Simulation summary

rev-vdW-DF2 gives CH3C(CH2)OH adsorbed on Al/Cu-terminated η2-CuAl(001) (axes b < c < a) (remark: this method missed its lab check on binding energies) a harmonic free energy of adsorption at 10 Pa and 200 °C of -0.35 eV, a harmonic free energy of adsorption at 10 Pa and 300 °C of -0.06 eV and a harmonic free energy of adsorption at 10 Pa and 400 °C of 0.22 eV.

optB88-vdW//rev-vdW-DF2 predicts that CH$_{3}$Br on Al-terminated ZrAl$_{3}$(110) with the ZrAl₃-type (D0₂₃) structure (remark: the same calculation in rev-vdW-DF2 missed its lab check on binding energies) has a harmonic free energy of adsorption at 10 Pa and 200 °C of 0.60 eV, a harmonic free energy of adsorption at 10 Pa and 300 °C of 0.81 eV and a harmonic free energy of adsorption at 10 Pa and 400 °C of 1.01 eV.

rev-vdW-DF2 gives Ni(acac)2 adsorbed on Al-terminated Ni2Al3(10-11) (acac: acetylacetonate) (remark: this method missed its lab check on binding energies) a harmonic free energy of adsorption at 10 Pa and 200 °C of -4.06 eV, a harmonic free energy of adsorption at 10 Pa and 300 °C of -3.75 eV and a harmonic free energy of adsorption at 10 Pa and 400 °C of -3.44 eV.

rev-vdW-DF2 predicts that CH$_{3}$CHO on Al-terminated NiAl(100) (remark: this method missed its lab check on binding energies) has a harmonic free energy of adsorption at 10 Pa and 200 °C of -1.09 eV, a harmonic free energy of adsorption at 10 Pa and 300 °C of -0.81 eV and a harmonic free energy of adsorption at 10 Pa and 400 °C of -0.54 eV.

rev-vdW-DF2 gives Al(iPr-amd)Cl2 adsorbed on Al/Cu-terminated θ-CuAl2(101) (iPr-amd: N,N'-diisopropylacetamidinate) (remark: this method missed its lab check on binding energies) a harmonic free energy of adsorption at 10 Pa and 200 °C of 0.43 eV, a harmonic free energy of adsorption at 10 Pa and 300 °C of 0.75 eV and a harmonic free energy of adsorption at 10 Pa and 400 °C of 1.06 eV.